Computed values

[harmonic transition-state theory on RPBE//rev-vdW-DF2] reaction HCOOH* → COOH* + H* on Ru(0001) precovered with 1.3 COD per nm², 1.59 nm² cell, cod: 1,5-cyclooctadiene (remark: any barrier to entering the layer is left out): log10(sr) at 300 °C, with sr the reactive sticking coefficient without blocking by the layer = -7.7
[harmonic transition-state theory on r2SCAN+rVV10//rev-vdW-DF2] the reaction HCOOH* → HCO* + OH* on Mo(321) precovered with 2.7 CH2CHCH2 per nm², 1.11 nm² cell (remark: the same calculation in rev-vdW-DF2 missed its lab check on clean surfaces' barriers; any barrier to entering the layer is left out): log10(sr) at 300 °C, with sr the reactive sticking coefficient without blocking by the layer = 0.0
[harmonic transition-state theory on rev-vdW-DF2] H elimination from adsorbed Ir(hfac)(CO)2, Ir(hfac)(CO)2* → Ir(CF3C(O)CC(CF3)O)(CO)2* + H*, on Ir(211) at an Al precoverage of 4.4 nm⁻², 1.82 nm² cell, hfac: hexafluoroacetylacetonate (remark: this method missed its lab check on clean surfaces' barriers; the barrier may be too high, as the path starts above the reactants' lowest state; may be too fast, as any rise to the separated fragments isn't counted): reactive sticking coefficient at 300 °C (log10) = 0.0
[harmonic transition-state theory on r2SCAN+rVV10//rev-vdW-DF2] RhCl(CO)2* dissociation to Rh(CO)2* + Cl* on NH/Rh(211) with 7.5 NH species/nm², 1.07 nm² cell (remark: the same calculation in rev-vdW-DF2 missed its lab check on clean surfaces' barriers; the layer rearranges into a higher form than its reference, and a lower one may exist; the slab's lower magnetic state isn't used; may be too fast, as any rise to the separated fragments isn't counted): log10(sr) at 300 °C, with sr the reactive sticking coefficient without blocking by the layer = 0.0